Calculated properties

| Crystal | Space group | Theory | Theoretical band gap [eV] |
|---|---|---|---|
| Zn11Y3 | Immm | r2SCAN | 0.0 |
| EuZn2PN4 | I-42m | HSE06 | 0.8 |